With r²SCAN, we obtain for Ti₃Cr₂N₅ (space group C2/m) (remark: doubtful: it includes the strain energy of another functional's geometry) a heat of formation of -1.5 eV atom⁻¹. With GGA-PBE, we obtain for Sr₃CdF₈ (space group Pm-3m) a bulk modulus B_0 of 71 GPa. Calculations on an ultrathin sheet of SnZnTe₂ (-1.5% biaxial strain in its plane) with HSE06@PBE (remark: doubtful) yield an E_vac − E_VBM of 5.9 eV. With PET-OMat-S (machine-learned potential), we obtain for Ru4PdNi3Si4 (space group Pm) a frequency of the lowest Γ-point optical mode (negative values denote imaginary frequencies) of 99.82 cm-1. Calculations on CoPd (space group P-6m2) (on the lattice of CoAg) with WC yield a magnetic moment of 1.1 μB/atom. Measurements on unstrained CoPd (Fm-3m) find a saturation moment per atom of 1.16 μB (extrapolated to 0 K and infinite field, magnetic induction). With SevenNet-l3i5 (machine-learned potential), we obtain for LaScTa₂O₈ (space group P2) a polycrystalline shear modulus in the Voigt-Reuss-Hill approximation of 46.93 GPa, a Young's modulus (Voigt–Reuss–Hill average) of 126.2 GPa, a Poisson's ratio (Voigt–Reuss–Hill average) of 0.345, a polycrystalline P-wave velocity of 5.289 km/s, an isotropic aggregate V_S of 2.573 km/s and an elastic-constant Debye temperature T_D of 364.6 K. Calculations on Na₂PdC₂ (space group P-3m1) (at 10 GPa) with r²SCAN yield a relative volume variation of -16.66 %. With r²SCAN+D3(BJ), we obtain for ordered Sn₀.₅Ge₀.₅Se₂ (space group P-3m1) (+1.2% uniaxial strain along [0001]) an average transverse strain of -0.089 %.